DFT results

Q: What does DFT-r2SCAN give for an H atom (neighbours Zn at 1.85 Å (which has 3 O), In at 1.86 Å (4 O); nearest O at 2.73 and 2.97 Å) at an O vacancy holding one H (charge +1; as H on metal; the missing O was bonded to 1 In and 2 Zn; nearest metals In at 1.9 Å, Zn at 2.2 Å, Zn at 2.3 Å, Zn at 3.3 Å and In at 4.1 Å) in low-density amorphous InGaZnO₄ (5.24 g/cm³) (remark: such values missed their lab check, which had only other elements; a learned potential made the glass; includes a lasting rearrangement of the glass)?
A: The quadrupole coupling C_Q of ²H is 0.059 MHz and the field-gradient asymmetry η is 0.12.